We ran HISS on Mn substituting for Hf in monoclinic HfO2 (#14) (net spin 4 μB at charge -1 and 5 μB at charge -2) (remark: such values missed their lab check) and found that its vertical emission energy for radiative electron capture at charge state -1 is 1.61 eV and its vertical excitation energy from the defect level to the CBM, initial charge state -2 is 4.91 eV.